With HSE06 on r²SCAN+rVV10 geometries, we obtain for a free-standing (001) film of 6 cation layers cut from polar orthorhombic (Pca21) HfO2 (polar axis c, in-plane lattice relaxed, with areas as cut, bare, faces named by its polarization as cut) (remark: not checked against measurements) a ΔE_bulk of the parent phase relative to the m-phase (P21/c) of 72.4 meV per cation.

With r²SCAN on r²SCAN+rVV10 geometries, we obtain for a Pca2_1 Hf0.5Zr0.5O2 (011) slab in vacuum (8 cation layers) (polar axis c, Hf and Zr in alternate planes, with 2 × (F⁻ added on the positive face and O replaced by F on the negative face) per 37 Å² cell, faces named by its polarization as cut) (remark: not checked against measurements) a ΔE_bulk of the parent phase relative to the m-phase (P21/c) of 54.6 meV per cation.

Calculations on a Pca2_1 ZrO2 (101) slab in vacuum (8 cation layers) (polar along c, each face carrying 3 × 2 F in place of 3 O per 37 Å²) with one-shot HSE06 on r²SCAN+rVV10 orbitals and geometries (remark: not checked against measurements) yield a ΔE_bulk of the parent phase relative to the m-phase (P21/c) of 62.4 meV per cation.